According to LAK, Ca4Cu3AgTe4F4 [I-42m] (remark: doubtful: it includes the strain energy of another functional's geometry) has an energy of mixing from CaCuTeF and CaAgTeF in the P4/nmm structure of 14.96 meV/atom.